We ran HSE06 on the germanium–nitrogen complex (Ge_Al–Nᵢ) in AlN (aluminum nitride) (charge +1, spin 1/2, about Cs symmetry, nucleus: N with 1 Ge at 1.84 Å and 3 Al at 1.89 to 1.94 Å, 2.82 Å from the atom with the most spin, mean of 2 alike) and found that its p-orbital spin population in the atom's PAW sphere is 0.009 electrons.